DFT results

As2 In5 Sb3 (010) surface (Cm), 6.7 Å film by SevenNet-l3i5 (machine-learned potential) => surface energy σ 0.34 J m⁻²
Cu1 Pd1 Sc1 (100) surface (Cmcm), 8.5 Å film by HSE06 (remark: doubtful: it includes the strain energy of another functional's geometry) => surface energy σ 1.43 J m⁻²
Ba2 Cu1 Zn1 (11-20) surface (R3m), 6.7 Å film by HSE06 (remark: doubtful: it includes the strain energy of another functional's geometry) => surface energy σ 0.47 J m⁻²
In6 La5 Y1 (010) surface (Immm), 7.7 Å film by PET-OMat-S (machine-learned potential) => surface energy σ 0.85 J m⁻²
Bi2 Pd1 Y1 (100) surface (P4/nmm), 9.2 Å film by vdW-DF3-opt2 (remark: doubtful: it includes the strain energy of another functional's geometry) => surface energy σ 0.90 J m⁻²
Au3 In1 Pd1 (110) surface (Cmcm), 8.0 Å film by optPBE-vdW (remark: doubtful: it includes the strain energy of another functional's geometry) => surface energy σ 1.09 J m⁻²
Cl1 H1 Ni1 O1 (11-20) surface (P63mc), 6.6 Å film by SevenNet-0 (machine-learned potential) => surface energy σ 0.39 J m⁻²
Al2 O5 V1 (001) surface (Cmcm), 9.6 Å film by PET-OMat-S (machine-learned potential) => surface energy σ 0.95 J m⁻²
Ge1 Ta2 (101) surface (I4/mcm), 6.0 Å film by HSE06 (remark: doubtful: it includes the strain energy of another functional's geometry) => surface energy σ 2.37 J m⁻²
Al2 Mn1 V1 (110) surface (F-43m), 4.1 Å film by PBEsol => surface energy σ 2.15 J m⁻²
Rb2CaZn2S4 (C2/m), (010) surface, 4.0 Å film by r2SCAN => surface energy σ 0.38 J m⁻²
As1 Cl1 Sr2 (11-20) surface (R-3m), 11.1 Å film by PBEsol+D3(BJ) (remark: doubtful: it includes the strain energy of another functional's geometry) => surface energy σ 0.90 J m⁻²
Co1 Si3 Zr1 (100) surface (Cmmm), 5.7 Å film by HSE06 (remark: doubtful: it includes the strain energy of another functional's geometry) => surface energy σ 2.13 J m⁻²
Ag5 Ba3 (110) surface (Cmcm), 8.9 Å film by GAM (remark: doubtful: it includes the strain energy of another functional's geometry) => surface energy σ 0.47 J m⁻²
Ag1 O2 Pd1 (100) surface (C2/m), 17.2 Å film by MS0 (remark: doubtful: it includes the strain energy of another functional's geometry) => surface energy σ 1.01 J m⁻²
YAgCuIn (F-43m), (110) surface, 4.8 Å film by HSE06 (remark: doubtful: it includes the strain energy of another functional's geometry) => surface energy σ 1.07 J m⁻²
Sb1 Sn1 Ti1 (100) surface (Fddd), 8.2 Å film by r2SCAN => surface energy σ 1.10 J m⁻²
Fe6Ga2Al (C2/m), (100) surface, 7.9 Å film by PBEsol (remark: doubtful: the cells may differ in a second way, such as a distortion that only some of them made, so their differences needn't come from the stated change) => surface energy σ 2.04 J m⁻²
Ba1 Pb3 (0001) surface (R-3m), 14.3 Å film by r2SCAN => surface energy σ 0.38 J m⁻²
Al2B2P3As (P3m1), (11-20) surface, 5.3 Å film by HSE06 => surface energy σ 0.58 J m⁻²
D1a TiCu4 (100) surface, 11.6 Å film by PBEsol => surface energy σ 2.37 J m⁻²
Al2 In3 P5 (010) surface (Cm), 8.1 Å film by r2SCAN+D4 => surface energy σ 0.91 J m⁻²
Hg3S2Te (Cc), (010) surface, 19.4 Å film by r2SCAN => surface energy σ 0.17 J m⁻²
S4 Sn1 V1 (110) surface (Imma), 9.8 Å film by HSE06 (remark: doubtful: it includes the strain energy of another functional's geometry) => surface energy σ 0.23 J m⁻²